DFT results

Pb₂Tc₃O₈ (P2/m) | HSE | net magnetization: 0.00 μ_B/atom
RbNaCoMnSe3 (Pccn) | r²SCAN | net magnetization: 0.00 μ_B/atom
KZr₃F₁₃ (R3̄m) | r2SCAN+rVV10 | net magnetization: 0.00 μ_B/atom
MgBeTe2 (I-42d) | HSE | net magnetization: 0.00 μ_B/atom
LaNiRhAl₅ (Imm2) | r²SCAN | net magnetization: 0.00 μ_B/atom
MgPdC (P1) | r²SCAN | net magnetization: 0.00 μ_B/atom
LuFe6Co4Si2 (Immm) | r²SCAN | net magnetization: 1.72 μ_B/atom
Ga₃AlO₃ (Cmc2₁) | r²SCAN | net magnetization: 0.00 μ_B/atom